Computed values

Calculations on a Bi-for-Se substitution (Bi(Se)) in cubic ordered CdTe0.75Se0.25 in P-43m, No. 215 with the study of a defect (r2SCAN+rVV10, against HSE06's band edges, with one trapped carrier's self-interaction removed) yield a defect formation energy E_f (EF at midgap, most favorable chemical potentials) of 1.03 eV.